compound, system, functional, remark, isotropic ⁵⁷Fe hyperfine coupling a [MHz], axial ⁵⁷Fe hyperfine coupling b (A∥ = a + 2b) [MHz]
Si (silicon), "Fe_{Si}, charge +1, spin 3/2, about Cs symmetry, nucleus: Fe with 4 Si at 2.36 to 2.43 Å, part of the defect and with the most spin", DFT-HSE06, "transition-metal guests' couplings missed their lab check; not fully relaxed; may be spin-contaminated; not a gapped ground state in this method; sensitive to the k-mesh; the orbital term is left out, and may be large", -3.99, 7.13
GaN (gallium(III) nitride), "Fe_{i}, charge +1, spin 3/2, about C3v symmetry, nucleus: Fe with 3 N at 2.11 Å and 6 Ga at 2.29 to 2.53 Å, part of the defect and with the most spin", DFT-HSE06, "transition-metal guests' couplings missed their lab check; the orbital term is left out, and may be large", -16.2, 1.64